First-principles data

monoclinic HfO2 in P21/c, interstitial Fe, charge -1, spin 1/2, about C1 symmetry, nucleus: O with 4 Hf at 2.18 to 2.26 Å and 1 Fe at 2.20 Å, 2.2 Å from the atom with the most spin
functional: PBEsol on HSE06 geometries
¹⁷O A_iso: -41.2 MHz
uniaxial hyperfine constant b of the oxygen-17 nucleus (A∥ = a + 2b): -6.89 MHz
oxygen-17 quadrupole coupling constant (QCC): -1.44 MHz
Voronoi spin population of the atom: 0.039 electrons

InGaZnO4 in P2/m, Si on Ga's site next to a vacancy of Zn, Ga and Zn ordered in rows, charge 0, spin 1/2, about C1 symmetry, nucleus: O with 3 In at 2.09 to 2.10 Å, 3.07 Å from the atom with the most spin
functional: HSE06
remark: this charge is never the stable one
¹⁷O A_iso: -8.13 MHz
uniaxial hyperfine constant b of the oxygen-17 nucleus (A∥ = a + 2b): -5.31 MHz
oxygen-17 quadrupole coupling constant (QCC): 3.49 MHz
asymmetry parameter η: 0.15
Voronoi spin population of the atom: 0.029 electrons
net s-electron spin within the atom's projector augmented-wave sphere: 0.001 electrons

low quartz (SiO2), As_Si-F_i, charge +1, spin 1/2, about C1 symmetry, nucleus: O with 2 Si at 1.60 to 1.62 Å, 4.06 Å from the atom with the most spin
functional: r²SCAN on HSE06 geometries
remark: in a test radical the isotropic part was over 25% off the all-electron value
¹⁷O A_iso: -5.04 MHz
uniaxial hyperfine constant b of the oxygen-17 nucleus (A∥ = a + 2b): -5.24 MHz

monoclinic Ga2O3, N_O-V_O, charge 0, spin 1/2, on the O site with 3 Ga at a mean 1.91 Å and the O site with 4 Ga at a mean 2.01 Å, about Cs symmetry, nucleus: O with 3 Ga at 1.84 to 1.95 Å, 1.85 Å from the atom with the most spin, mean of 2 alike
functional: DD-PBE0 on HSE06 geometries
remark: this charge is never the stable one
¹⁷O A_iso: -51.7 MHz
uniaxial hyperfine constant b of the oxygen-17 nucleus (A∥ = a + 2b): -10.3 MHz
oxygen-17 quadrupole coupling constant (QCC): 6.69 MHz
Voronoi spin population of the atom: 0.063 electrons

HfZrO4 in Pc, Ge on Hf's site, polar orthorhombic phase, Hf and Zr in alternate (001) planes, charge +1, spin 1/2, about C1 symmetry, nucleus: O with 2 Hf at 2.05 to 2.13 Å and 1 Zr at 2.17 Å, 4.99 Å from the atom with the most spin
functional: PBEsol on HSE06 geometries
¹⁷O A_iso: -3.03 MHz
uniaxial hyperfine constant b of the oxygen-17 nucleus (A∥ = a + 2b): -6.63 MHz
oxygen-17 quadrupole coupling constant (QCC): 0.66 MHz
Voronoi spin population of the atom: 0.042 electrons

sapphire (Al2O3), As_Al, charge -1, spin 1/2, about C3 symmetry, nucleus: O with 4 Al at 1.87 to 1.99 Å, 2.9 Å from the atom with the most spin, mean of 3 alike
functional: r²SCAN on HSE06 geometries
remark: in a test radical the isotropic part was over 25% off the all-electron value
¹⁷O A_iso: -23.5 MHz
uniaxial hyperfine constant b of the oxygen-17 nucleus (A∥ = a + 2b): -3.97 MHz

HfSiO4 in I41/amd, N on O's site, charge +3, spin 1, about C1 symmetry, nucleus: O with 1 N at 1.29 Å, 1 Si at 1.77 Å and 1 Hf at 2.68 Å, 1.29 Å from the atom with the most spin
functional: PBEsol on HSE06 geometries
remark: this charge is never the stable one; a lower, rearranged state exists
¹⁷O A_iso: -8.14 MHz
uniaxial hyperfine constant b of the oxygen-17 nucleus (A∥ = a + 2b): 13.7 MHz
oxygen-17 quadrupole coupling constant (QCC): -8.97 MHz
Voronoi spin population of the atom: 0.319 electrons

MgO, P_O, charge +2, spin 1/2, about C2 symmetry, nucleus: O with 6 Mg at 2.09 to 2.20 Å, 2.81 Å from the atom with the most spin, mean of 2 alike
functional: r²SCAN on HSE06 geometries
remark: this charge is never the stable one; in a test radical the isotropic part was over 25% off the all-electron value
¹⁷O A_iso: -18.2 MHz
uniaxial hyperfine constant b of the oxygen-17 nucleus (A∥ = a + 2b): -9.07 MHz

rutile TiO2, Al_Ti, charge 0, spin 1/2, about C1 symmetry, nucleus: O with 3 Ti at 1.95 to 1.96 Å, 2.73 Å from the atom with the most spin, mean of 2 alike
functional: r²SCAN on HSE06 geometries
remark: in a test radical the isotropic part was over 25% off the all-electron value
¹⁷O A_iso: -4.46 MHz
uniaxial hyperfine constant b of the oxygen-17 nucleus (A∥ = a + 2b): -4.70 MHz

α-quartz GeO2 in P3121, vacancy of O, charge +1, spin 1/2, about C1 symmetry, nucleus: O with 2 Ge at 1.74 Å, 4.43 Å from the atom with the most spin
functional: PBEsol on HSE06 geometries
remark: this charge is never the stable one
¹⁷O A_iso: -11.0 MHz
uniaxial hyperfine constant b of the oxygen-17 nucleus (A∥ = a + 2b): -1.29 MHz
oxygen-17 quadrupole coupling constant (QCC): -7.48 MHz
Voronoi spin population of the atom: 0.009 electrons

Si2N2O in Cmc21, O_N-H_i, charge +1, spin 1/2, about C1 symmetry, nucleus: O with 2 Si at 1.62 to 1.63 Å, 2.81 Å from the atom with the most spin
functional: r²SCAN on HSE06 geometries
remark: this charge is never the stable one; in a test radical the isotropic part was over 25% off the all-electron value
¹⁷O A_iso: -0.59 MHz
uniaxial hyperfine constant b of the oxygen-17 nucleus (A∥ = a + 2b): -1.16 MHz

bixbyite In2O3 in Ia-3, N_i, charge 0, spin 1/2, about C1 symmetry, nucleus: O with 1 N at 1.34 Å and 2 In at 2.07 to 2.34 Å, part of the defect, 1.34 Å from the atom with the most spin
functional: HSE06
¹⁷O A_iso: -34.6 MHz
uniaxial hyperfine constant b of the oxygen-17 nucleus (A∥ = a + 2b): -62.4 MHz
oxygen-17 quadrupole coupling constant (QCC): -10.4 MHz
asymmetry parameter η: 0.75
Voronoi spin population of the atom: 0.350 electrons
net s-electron spin within the atom's projector augmented-wave sphere: 0.006 electrons

ZnO, N_O, charge +2, spin 1/2, about Cs symmetry, nucleus: O with 4 Zn at 1.96 to 1.99 Å, 3.28 Å from the atom with the most spin, mean of 2 alike
functional: PBEsol on HSE06 geometries
remark: this charge is never the stable one
¹⁷O A_iso: -9.77 MHz
uniaxial hyperfine constant b of the oxygen-17 nucleus (A∥ = a + 2b): -3.75 MHz
oxygen-17 quadrupole coupling constant (QCC): -0.70 MHz
Voronoi spin population of the atom: 0.024 electrons

baddeleyite (ZrO2), Fe_Zr, charge +2, spin 3, about C1 symmetry, nucleus: O with 1 Fe at 1.94 Å and 3 Zr at 2.26 to 2.73 Å, 1.94 Å from the atom with the most spin
functional: PBEsol on HSE06 geometries
remark: not a gapped ground state in this method
¹⁷O A_iso: -4.83 MHz
uniaxial hyperfine constant b of the oxygen-17 nucleus (A∥ = a + 2b): -3.24 MHz
oxygen-17 quadrupole coupling constant (QCC): -2.48 MHz
Voronoi spin population of the atom: 0.212 electrons

beta-Si3N4 in P63/m, O on N's site next to P on Si's site, charge +1, spin 1/2, on the N site with 3 Si at a mean 1.73 Å, about Cs symmetry, nucleus: O with 2 Si at 1.65 Å, part of the defect, 3.04 Å from the atom with the most spin
functional: DD-PBE0 on HSE06 geometries
remark: this charge is never the stable one
¹⁷O A_iso: 0.56 MHz
uniaxial hyperfine constant b of the oxygen-17 nucleus (A∥ = a + 2b): -0.13 MHz
oxygen-17 quadrupole coupling constant (QCC): -5.52 MHz
Voronoi spin population of the atom: -0.001 electrons

tetragonal SrTiO3, V_O-V_Sr, charge +1, spin 1/2, on the O site with 4 Sr and 2 Ti at a mean 2.49 Å, about C1 symmetry, nucleus: O with 2 Ti at 1.95 to 1.98 Å and 2 Sr at 2.60 to 2.67 Å, 2.89 Å from the atom with the most spin, mean of 2 alike
functional: HSE06
remark: this charge is never the stable one; some of the distortion may be the host's own
¹⁷O A_iso: -4.70 MHz
uniaxial hyperfine constant b of the oxygen-17 nucleus (A∥ = a + 2b): -4.14 MHz
oxygen-17 quadrupole coupling constant (QCC): -1.40 MHz
asymmetry parameter η: 0.61
Voronoi spin population of the atom: 0.023 electrons
net s-electron spin within the atom's projector augmented-wave sphere: 0.001 electrons

cassiterite (SnO2), Si_Sn, charge +1, spin 1/2, about C2v symmetry, nucleus: O with 1 Si at 2.13 Å and 2 Sn at 2.24 Å, with the most spin
functional: HSE06
¹⁷O A_iso: -53.2 MHz
uniaxial hyperfine constant b of the oxygen-17 nucleus (A∥ = a + 2b): -130 MHz
oxygen-17 quadrupole coupling constant (QCC): -12.5 MHz
asymmetry parameter η: 0.17
Voronoi spin population of the atom: 0.886 electrons
net s-electron spin within the atom's projector augmented-wave sphere: 0.013 electrons